{"formula": "Sc5Sn3 on GaAs(001)", "xc": "r²SCAN with HSE06 band edges", "remark": "this method failed its lab check", "ΦBn [eV]": 0.41, "ΦBp [eV]": 0.81}
{"formula": "monolayer MoSi2N4 on RhTe2", "xc": "r²SCAN+rVV10 with HSE06 band edges", "remark": "this method failed a lab check: a barrier's change between two contacts, against spectra", "ΦBn [eV]": 1.429, "ΦBp [eV]": 0.948}
{"formula": "ScAl3(100) (Pm-3m)/LaOBr(001) (P4/nmm) interface", "xc": "r²SCAN+rVV10 with HSE06 band edges", "remark": "this method failed a lab check: a barrier's change between two metals on one substrate", "ΦBn [eV]": 0.78, "ΦBp [eV]": 4.24}
{"formula": "ZrRu(110) (Pm-3m)/ZrS2(0001) (P-3m1) interface", "xc": "r²SCAN+rVV10 with HSE06 band edges", "remark": "this method failed a lab check: a barrier's change between two metals on one substrate", "ΦBn [eV]": 0.21, "ΦBp [eV]": 1.46}
{"formula": "monolayer HfS2 on Hf(0001)", "xc": "r²SCAN+rVV10 with HSE06 band edges", "remark": "the sheet didn't stay whole; this method failed a lab check: a barrier's change between two contacts, against spectra", "ΦBn [eV]": 0.493, "ΦBp [eV]": 1.56}
{"formula": "NbSn2/O-terminated diamond(001) interface", "xc": "r²SCAN with HSE06 band edges", "remark": "this method failed its lab check", "ΦBn [eV]": 3.42, "ΦBp [eV]": 1.88}
{"formula": "VNi2Ga/CdS(0001) interface", "xc": "r²SCAN with HSE06 band edges", "remark": "this method failed its lab check", "ΦBn [eV]": 0.22, "ΦBp [eV]": 1.95}
{"formula": "La2SiO5(100) covered by Pt(001)", "xc": "r²SCAN+rVV10 with HSE06 band edges", "ΦBn [eV]": 3.71}
{"formula": "Cr3Ge/AlGaSb2(110) interface", "xc": "r²SCAN with HSE06 band edges", "remark": "this method failed its lab check", "ΦBn [eV]": 0.43, "ΦBp [eV]": 0.42}
{"formula": "Nb5B6(010) (Cmmm)/GaP(110) (F-43m) interface", "xc": "r²SCAN+rVV10 with HSE06 band edges", "remark": "this method failed a lab check: a barrier's change between two metals on one substrate", "ΦBn [eV]": 1.47, "ΦBp [eV]": 0.75}
{"formula": "MoO2(001) (P42/mnm)/Sb2S3(100) (Pnma) interface", "xc": "r²SCAN+rVV10 with HSE06 band edges", "remark": "this method failed a lab check: a barrier's change between two metals on one substrate", "ΦBn [eV]": 0.46, "ΦBp [eV]": 1.32}
{"formula": "amorphous Sc0.6Al0.4O1.5 on 4H-SiC", "xc": "r²SCAN with hybrid band edges", "remark": "a learned potential made the glass; this method failed a lab check: barrier for electrons", "conduction-band offset ΔEc (barrier for electrons) [eV]": 1.198}